DFT results

We ran B3LYP-D4/C-PCM with no outer waters on the monocation [In(C₆H₄O₂)(H₂O)₄]⁺ in water solution (octahedral, singlet, ligand bound by 2 phenolic O; ligand, in any protonation state: catecholate) and found that its bond length from In to the ligand's phenolic O is 2.108 Å, its shortest bond length from In to water is 2.230 Å and its longest bond length from In to water is 2.279 Å.